{"formula": "WBe2", "sg": "Fd-3m", "xc": "DFT-r2SCAN", "bulk modulus B_0 [GPa]": 230}
{"formula": "Tb2MgGe3", "sg": "Pnma", "xc": "DFT-r2SCAN", "bulk modulus B_0 [GPa]": 71}
{"formula": "LiPN2", "sg": "I-42d", "xc": "DFT-r2SCAN", "bulk modulus B_0 [GPa]": 145}
{"formula": "ReAl", "sg": "P4/nmm", "xc": "DFT-r2SCAN", "bulk modulus B_0 [GPa]": 238}
{"formula": "MgZr2", "sg": "R-3m", "xc": "DFT-r2SCAN", "bulk modulus B_0 [GPa]": 72}
{"formula": "Ce3Pt3Bi4", "sg": "I-43d", "case": "no spin", "xc": "DFT-r2SCAN", "bulk modulus B_0 [GPa]": 93, "observed": "Ce3Pt3Bi4 (I-43d): bulk modulus 95 GPa (approximate, low-temperature limit (T to 0 K), neutron diffraction under pressure)"}
{"formula": "Li2BeSiS4", "sg": "Pc", "xc": "r2SCAN+rVV10", "bulk modulus B_0 [GPa]": 55}
{"formula": "V2O5", "sg": "C2/m", "xc": "r2SCAN+rVV10", "bulk modulus B_0 [GPa]": 78, "observed": "V2O5 (Pmmn): bulk modulus 50 GPa"}
{"formula": "La3SbN2", "sg": "P2_1/m", "xc": "DFT-r2SCAN", "bulk modulus B_0 [GPa]": 34}
{"formula": "GdWO4Br", "sg": "P-1", "xc": "r2SCAN+U", "bulk modulus B_0 [GPa]": 46}
{"formula": "Ti3Al2", "sg": "R-3m", "xc": "DFT-r2SCAN", "bulk modulus B_0 [GPa]": 116}
{"formula": "ZrGe2O6", "sg": "P4_2/mnm", "xc": "DFT-r2SCAN", "bulk modulus B_0 [GPa]": 232}